First-principles data

indium zinc oxide (amorphous, 5 In per 1 Zn), O atom (neighbours Zn at 1.93 Å (which has 4 O), Zn at 1.99 Å (4 O), In at 2.07 Å (6 O)), non-defective cell, melt-quench realization 2, spectrum broadened by 1 eV, photon energies calibrated using the experimental ZnO peak; LAK with a full core hole on r²SCAN geometries (remark: such values missed their lab check; a learned potential made the glass); peak energy of the O K-edge absorption (5th of 5 peaks): 546.2 eV
indium zinc oxide (amorphous, 2 In per 1 Zn), O atom (neighbours Zn at 1.97 Å (which has 4 O), In at 2.11 Å (4 O), In at 2.17 Å (6 O); 2.33 Å from the defect) at an O vacancy (charge +2; the missing O was bonded to 3 In and 1 Zn; nearest metals In at 2.1 Å, In at 2.2 Å, Zn at 2.3 Å, In at 2.7 Å and Zn at 3.2 Å), convolved with a 1 eV broadening function, energies calibrated on the observed peak of ZnO; LAK with a full core hole on r²SCAN geometries (remark: such values missed their lab check; a learned potential made the glass; includes a lasting rearrangement of the glass); peak energy of the O K-edge absorption (5th of 5 peaks): 544.4 eV
amorphous mixed oxide of indium, gallium and zinc in the atomic proportions 1:1:2, O atom (neighbours Zn at 1.88 Å (which has 4 O), Zn at 1.98 Å (4 O), Zn at 2.01 Å (4 O), In at 2.27 Å (5 O)), non-defective cell, melt-quench realization 7, spectrum broadened by 1 eV, photon energies calibrated using the experimental ZnO peak; LAK with a full core hole on r²SCAN geometries (remark: such values missed their lab check; a learned potential made the glass); peak energy of the O K-edge absorption (5th of 5 peaks): 546.9 eV